Mn₄PdCo₃ (Im3̄m, cubic); PBEsol; electronic density of states near the Fermi level (within about 0.2 eV): 0.775 states/eV per atom; spin polarization near EF: 70.02 %; Voigt–Reuss–Hill shear modulus: 96.04 GPa; Young's modulus (Voigt–Reuss–Hill average): 247.8 GPa; single-crystal elastic constant C11: 287.3 GPa; single-crystal elastic constant C12: 151.4 GPa
GeSi7 (R3); vdW-DF2; electronic density of states near the Fermi level (within about 0.2 eV): 0.034 states/eV per atom